Simulation summary

Task: estimate the a collision-limit estimate on CCSD(T)//PBE0-D3(BJ) result for the gas-phase reaction Ca(Me-amd)2 → Ca(Me-amd) + Me-amd (Me-amd: N,N'-dimethylacetamidinato) (remark: not checked against measurements; the program warned about an electronic state).
Answer: upper limit of log10 k∞ (k∞ in s⁻¹) at 200 °C -29.1, upper limit of log10 k∞ (k∞ in s⁻¹) at 300 °C -20.5 and upper limit of log10 k∞ (k∞ in s⁻¹) at 400 °C -14.4

Q: What does a collision-limit estimate on ωB97M(2)//PBE0-D3(BJ) give for the gas-phase reaction BHMe2 → BMe2 + H (remark: not checked against measurements)?
A: The upper limit of log10 k∞ (k∞ in s⁻¹) at 200 °C is -31.3, the upper limit of log10 k∞ (k∞ in s⁻¹) at 300 °C is -22.8 and the upper limit of log10 k∞ (k∞ in s⁻¹) at 400 °C is -16.9.

Q: What does a collision-limit estimate on r2SCAN-D4//PBE0-D3(BJ) give for the gas-phase reaction IrCl(cod) → Ir(cod) + Cl (cod: 1,5-cyclooctadiene) (remark: not checked against measurements)?
A: The upper limit of log10 k∞ (k∞ in s⁻¹) at 200 °C is -33.6, the upper limit of log10 k∞ (k∞ in s⁻¹) at 300 °C is -24.8 and the upper limit of log10 k∞ (k∞ in s⁻¹) at 400 °C is -18.5.

Q: What does a collision-limit estimate on PBE0-D3(BJ) give for the gas-phase reaction [AlCl2(NH2)]2 → 2 AlCl2(NH2) (remark: not checked against measurements)?
A: The upper limit of log10 k∞ (k∞ in s⁻¹) at 200 °C is -11.0, the upper limit of log10 k∞ (k∞ in s⁻¹) at 300 °C is -5.4 and the upper limit of log10 k∞ (k∞ in s⁻¹) at 400 °C is -1.5.

Q: What does a collision-limit estimate on r2SCAN-D4//PBE0-D3(BJ) give for the gas-phase reaction SbH2(OiPr) → SbH2 + OiPr (remark: not checked against measurements)?
A: The upper limit of log10 k∞ (k∞ in s⁻¹) at 200 °C is -9.5, the upper limit of log10 k∞ (k∞ in s⁻¹) at 300 °C is -4.6 and the upper limit of log10 k∞ (k∞ in s⁻¹) at 400 °C is -1.2.

Q: What does a collision-limit estimate on r2SCAN-D4//PBE0-D3(BJ) give for the gas-phase reaction Mo(OH)6 → Mo(OH)5 + OH (remark: not checked against measurements)?
A: The upper limit of log10 k∞ (k∞ in s⁻¹) at 200 °C is -7.4, the upper limit of log10 k∞ (k∞ in s⁻¹) at 300 °C is -2.8 and the upper limit of log10 k∞ (k∞ in s⁻¹) at 400 °C is 0.5.

Task: estimate the a collision-limit estimate on r2SCAN-D4//PBE0-D3(BJ) result for the gas-phase reaction CF3Cl → CF2Cl + F (remark: not checked against measurements).
Answer: upper limit of log10 k∞ (k∞ in s⁻¹) at 200 °C -36.4, upper limit of log10 k∞ (k∞ in s⁻¹) at 300 °C -26.8 and upper limit of log10 k∞ (k∞ in s⁻¹) at 400 °C -20.1

Q: What does a collision-limit estimate on ωB97M(2)//PBE0-D3(BJ) give for the gas-phase reaction Si(allyl)F3 → SiF3 + allyl (remark: not checked against measurements)?
A: The upper limit of log10 k∞ (k∞ in s⁻¹) at 200 °C is -20.6, the upper limit of log10 k∞ (k∞ in s⁻¹) at 300 °C is -13.7 and the upper limit of log10 k∞ (k∞ in s⁻¹) at 400 °C is -8.9.